Simulation summary

Mo4S2Te5Se in Pm / r2SCAN+rVV10 / mean distance from Te to its 3 nearest neighbours 2.719 Å / mean distance from Se to its 3 nearest neighbours 2.534 Å